First-principles data

r²SCAN+D3(BJ) run on KOsOCl4 (C2/m, monoclinic) (remark: doubtful) finished: largest spin moment on one atom = 0.445 μB